formula	symmetry	system	theory	remark	workfunction [eV]
HfMoGe	Pnma	(001) surface, 12.4 Å film	HISS+SOC	-	4.45
TaWC2	-	(11-20)-oriented film, approx. thickness 7 Å, Ti instead of the outermost Ta	DFT (r2SCAN)	doubtful	4.22
orthorhombic NbAu	Cmme	(100) surface, 7.2 Å thick film	HSEsol+SOC	-	4.35
tetragonal Ti3Pd2	P4/mmm	(110) surface, 4.0 Å thick film	r2SCAN+rVV10	-	4.05